Within DFT (r2SCAN), a Ga atom (bonded to 4 O; 3.69 Å from the defect) at an O vacancy with one H 2.5 Å away (charge -1; as H on metal; the missing O was bonded to 3 Ga; the metals nearest to the vacant site are Ga at 1.1 Å, Ga at 1.6 Å, Ga at 2.5 Å, Ga at 3.1 Å and Ga at 3.4 Å) in a-Ga2O3 (remark: such values missed their lab check; a learned potential made the glass; metals trap two of the electrons) is found to have a quadrupole coupling C_Q of ⁷¹Ga of 31.7 MHz and a field-gradient asymmetry η of 0.89.
A Ga atom (with a share of the trapped electrons; neighbours O at 1.89, 1.91 and 1.95 Å; nearest metal Ga at 2.47 Å; 4.14 Å from the defect) at interstitial H (charge -1; as a hydroxyl; nearest metals Ga at 2.5 Å, Ga at 2.7 Å, Ga at 3.1 Å, Ga at 3.3 Å and Ga at 3.3 Å) in amorphous gallium zinc oxide with an atomic Ga:Zn ratio of 2:1 was studied in LAK on r²SCAN geometries (remark: such values missed their lab check; a learned potential made the glass; metals trap two of the electrons; includes a lasting rearrangement of the glass), where its quadrupole coupling C_Q of ⁷¹Ga equals -28.0 MHz and its field-gradient asymmetry η equals 0.19.
A Ga atom (bonded to 6 O; 3.91 Å from the defect) at interstitial H (charge +1; as a hydroxyl; nearest metals Ga at 2.4 Å, In at 2.7 Å, Ga at 3.0 Å, Zn at 3.1 Å and Ga at 3.4 Å) in amorphous multicomponent oxide with In, Ga and Zn cations in a mole ratio of 1:4:1 was studied in LAK on r²SCAN geometries (remark: such values missed their lab check; a learned potential made the glass), where its quadrupole coupling C_Q of ⁷¹Ga equals 17.3 MHz.
A Ga atom (bonded to 4 O and 1 H; to 5 O without the defect; 1.74 Å from the defect) at an O vacancy holding two H (charge 0; as two H on metals; the missing O was bonded to 3 Ga; nearest metals Ga at 1.7 Å, Ga at 1.9 Å, Ga at 2.1 Å, Zn at 2.9 Å and Ga at 3.0 Å) in amorphous gallium zinc oxide with an atomic Ga:Zn ratio of 5:1 was studied in LAK on r²SCAN geometries (remark: such values missed their lab check; a learned potential made the glass; the sign means little, as η is near 1), where its quadrupole coupling C_Q of ⁷¹Ga equals 20.9 MHz.
Within HSE06 on r²SCAN geometries, a Ga atom (bonded to 5 O; 3.75 Å from the defect) at an O vacancy (charge +2; the missing O was bonded to 1 In and 2 Ga; nearest metals In at 2.0 Å, Ga at 2.3 Å, Ga at 2.5 Å, Ga at 3.5 Å and Ga at 3.7 Å) in amorphous multicomponent oxide with In, Ga and Zn cations in a mole ratio of 2:3:1 (remark: such values missed their lab check; a learned potential made the glass; includes a lasting rearrangement of the glass) is found to have a quadrupole coupling C_Q of ⁷¹Ga of 30.1 MHz.
A Ga atom (bonded to 4 O; 3.66 Å from the defect) at an O vacancy (charge +2; the missing O was bonded to 3 Ga; nearest metals Ga at 2.2 Å, Ga at 2.6 Å, Ga at 2.6 Å, Ga at 3.1 Å and Ga at 3.2 Å) in amorphous indium gallium oxide with an atomic In:Ga ratio of 1:2 was studied in DFT (r2SCAN) (remark: such values missed their lab check; a learned potential made the glass; includes a lasting rearrangement of the glass), where its quadrupole coupling C_Q of ⁷¹Ga equals 33.1 MHz and its field-gradient asymmetry η equals 0.60.
Within DFT (r2SCAN), a Ga atom (bonded to 4 O; 3.98 Å from the defect) at an O vacancy holding one H (charge +1; as H on metal; the missing O was bonded to 1 In and 2 Ga; nearest metals Ga at 1.6 Å, In at 2.3 Å, Ga at 2.7 Å, Ga at 2.9 Å and Ga at 3.2 Å) in amorphous indium gallium oxide with an atomic In:Ga ratio of 1:5 (remark: such values missed their lab check; a learned potential made the glass; includes a lasting rearrangement of the glass) is found to have a quadrupole coupling C_Q of ⁷¹Ga of 12.1 MHz and a field-gradient asymmetry η of 0.72.
A Ga atom (with a share of the trapped electrons; neighbours O at 1.84, 1.92 and 1.96 Å; nearest metal In at 2.62 Å; 1.5 Å from the defect) at an O vacancy holding one H (charge -1; as H on metal; the missing O was bonded to 2 In and 1 Ga; nearest metals Ga at 1.5 Å, In at 1.8 Å, In at 2.3 Å, Ga at 3.0 Å and Ga at 3.3 Å) in amorphous indium gallium oxide with an atomic In:Ga ratio of 1:1 was studied in LAK on r²SCAN geometries (remark: such values missed their lab check; a learned potential made the glass; it may ionize in a larger cell; metals trap two of the electrons, and in HSE06 such forms are almost never as stable as charge +1), where its quadrupole coupling C_Q of ⁷¹Ga equals -20.9 MHz and its field-gradient asymmetry η equals 0.20.
A Ga atom (neighbours O at 1.78, 1.82 and 1.85 Å; H at 1.66 Å; nearest metal Zn at 2.75 Å; 1.66 Å from the defect) at an O vacancy holding one H (charge +1; as H on metal; the missing O was bonded to 2 Ga and 1 Zn; nearest metals Ga at 1.8 Å, Ga at 1.9 Å, Zn at 2.6 Å, Zn at 2.9 Å and Ga at 3.3 Å) in amorphous gallium zinc oxide with an atomic Ga:Zn ratio of 1:1 was studied in DFT (r2SCAN) (remark: such values missed their lab check; a learned potential made the glass; the sign means little, as η is near 1), where its quadrupole coupling C_Q of ⁷¹Ga equals 15.5 MHz and its field-gradient asymmetry η equals 0.94.
A Ga atom (bonded to 4 O; 2.79 Å from the defect) at interstitial H (charge +1; as a hydroxyl; nearest metals In at 2.6 Å, In at 2.7 Å, In at 2.7 Å, Ga at 2.8 Å and In at 3.0 Å) in amorphous multicomponent oxide with In, Ga and Zn cations in a mole ratio of 3:2:1 was studied in DFT (r2SCAN) (remark: such values missed their lab check; a learned potential made the glass), where its quadrupole coupling C_Q of ⁷¹Ga equals 22.9 MHz and its field-gradient asymmetry η equals 0.68.
Within r²SCAN with semicore states, a Ga atom (bonded to 4 O at 1.80 to 1.92 Å) in amorphous InGaZnO4 quenched at 3 K/ps (pristine structure from quench run 6) (remark: such values missed their lab check; a learned potential made the glass) is found to have a quadrupole coupling C_Q of ⁷¹Ga of -25.3 MHz.
Within LAK on r²SCAN geometries, a Ga atom (with a share of the trapped electrons; neighbours O at 1.87, 1.88 and 1.92 Å; nearest metal Ga at 2.39 Å; 1.69 Å from the defect) at an O vacancy (charge 0; the missing O was bonded to 2 Ga and 1 Zn; nearest metals Ga at 1.7 Å, Ga at 1.7 Å, Zn at 2.8 Å, Ga at 3.2 Å and Ga at 3.3 Å) in amorphous multicomponent oxide with In, Ga and Zn cations in a mole ratio of 1:3:2 (remark: such values missed their lab check; a learned potential made the glass) is found to have a quadrupole coupling C_Q of ⁷¹Ga of -23.1 MHz and a field-gradient asymmetry η of 0.06.
Within r²SCAN with semicore states, a Ga atom (bonded to 4 O at 1.85 to 1.89 Å) in amorphous indium gallium oxide with an atomic In:Ga ratio of 3:1 (pristine structure from quench run 7) (remark: such values missed their lab check; a learned potential made the glass) is found to have a quadrupole coupling C_Q of ⁷¹Ga of -10.7 MHz.
A Ga atom (bonded to 4 O at 1.86 to 1.88 Å) in amorphous multicomponent oxide with In, Ga and Zn cations in a mole ratio of 1:2:1 (pristine structure from quench run 7) was studied in LAK on r²SCAN geometries (remark: such values missed their lab check; a learned potential made the glass), where its quadrupole coupling C_Q of ⁷¹Ga equals 13.3 MHz.